the tetragonal Cu$_{4}$ZrS$_{4}$ (001) surface (space group I$\bar{4}$2m, #121) (16.0-Å-thick slab) was studied in MACE-MPA-0 (machine-learned potential), where its surface energy equals 0.29 J/m².
The (100) surface of Ag7Cu2 (space group P-1) (9.3 Å film) was studied in EAM (force field), where its surface energy equals 1.18 J/m².